AuCu3-type YTl3 (Pm-3m), (111) surface, 5.4 Å film
functional: LDA
remark: doubtful
average DOS within approximately ±0.2 eV of the Fermi level: 0.728 states/eV per atom

AlB2-type hafnium diboride (P6/mmm), Ti substituting for Hf (TiHf), 1 out of 8
functional: GGA-PBEsol
average DOS within approximately ±0.4 eV of the Fermi level: 0.110 states/eV per atom

trigonal Nb2Ta2CN (P3m1)
functional: GGA-PBEsol
average DOS within approximately ±0.2 eV of the Fermi level: 0.379 states/eV per atom
arithmetic mean of the Voigt and Reuss shear moduli: 126.8 GPa
polycrystalline Young's modulus (Hill): 327.3 GPa
c11: 458.4 GPa
c12: 152.6 GPa
c13: 166.8 GPa

Ti4MnTe4 (I4/m)
functional: r²SCAN
remark: doubtful: it includes the strain energy of another functional's geometry
formation energy per atom: -0.7 eV/atom